Li<sub>3</sub>LaN<sub>2</sub> (space group Pmc2<sub>1</sub>, No. 26), (111)-oriented surface by r2SCAN meta-GGA -> γ<sub>surf</sub> 1.00 J/m2
Cs<sub>2</sub>AgH<sub>2</sub>I<sub>2</sub>F<sub>3</sub> (space group C2, No. 5), (131)-oriented surface by r²SCAN+rVV10 -> γ<sub>surf</sub> 0.23 J/m2
NiCu<sub>5</sub>Ge<sub>2</sub> (space group P4/mmm, No. 123), (112)-oriented surface, spin polarization neglected by r2SCAN meta-GGA -> γ<sub>surf</sub> 1.10 J/m2
ordered MgTe<sub>0.75</sub>Se<sub>0.25</sub> (space group I-42m, No. 121), (102)-oriented surface by r²SCAN+rVV10 -> γ<sub>surf</sub> 0.50 J/m2
Re<sub>2</sub>O<sub>7</sub> (space group R-3, No. 148), (10-11)-oriented surface by r2SCAN meta-GGA -> γ<sub>surf</sub> 0.08 J/m2
RuOsTe<sub>4</sub> (space group P2<sub>1</sub>/c, No. 14), (001)-oriented surface by r²SCAN+rVV10 -> γ<sub>surf</sub> 1.23 J/m2
Nb<sub>5</sub>B<sub>2</sub>HSe (space group I4/mcm, No. 140), (001)-oriented surface by r2SCAN meta-GGA -> γ<sub>surf</sub> 1.36 J/m2
Th<sub>4</sub>Ge<sub>3</sub>Bi (space group R-3m, No. 166), (01-18)-oriented surface by r²SCAN+rVV10 -> γ<sub>surf</sub> 1.04 J/m2